{"compound": "rock-salt hafnium monocarbide(100) surface", "system": "sites: 1", "method": "RPA, on RPBE's structures", "oxygen adsorption energy in the random phase approximation [eV]": -0.09}
{"compound": "PdAsTe", "space_group": "P213", "system": "(100) surface, sites: 1", "method": "RPA, on RPBE's structures", "oxygen adsorption energy in the random phase approximation [eV]": 1.28, "ΔE_ads of OH at the RPA level [eV]": 0.21, "RPA adsorption energy of O relative to that of OH [eV]": 1.07}
{"compound": "PdPtAg(0001) surface", "space_group": "P-3m1, no. 164", "system": "sites: 1", "method": "RPA, on RPBE's structures", "oxygen adsorption energy in the random phase approximation [eV]": 2.30}
{"compound": "RhBi2", "space_group": "P31m", "system": "(0001) surface, sites: 1", "method": "RPA, on RPBE's structures", "oxygen adsorption energy in the random phase approximation [eV]": 1.49, "ΔE_ads of OH at the RPA level [eV]": 0.65, "RPA adsorption energy of O relative to that of OH [eV]": 0.84}
{"compound": "Ta12TlGe3C6Se6(0001) surface", "space_group": "P-62m, no. 189", "system": "sites: 1", "method": "RPA, on RPBE's structures", "oxygen adsorption energy in the random phase approximation [eV]": 2.09}
{"compound": "Pd2CuAg(111) surface", "space_group": "P4/mmm, no. 123", "system": "sites: 1", "method": "RPA, on RPBE's structures", "oxygen adsorption energy in the random phase approximation [eV]": 0.92, "ΔE_ads of OH at the RPA level [eV]": 0.28, "RPA adsorption energy of O relative to that of OH [eV]": 0.64}
{"compound": "Pt3Ag3Ga(0001) surface", "space_group": "P-6m2, no. 187", "system": "sites: 1", "method": "RPA, on RPBE's structures", "oxygen adsorption energy in the random phase approximation [eV]": 1.44, "ΔE_ads of OH at the RPA level [eV]": 0.58, "RPA adsorption energy of O relative to that of OH [eV]": 0.86}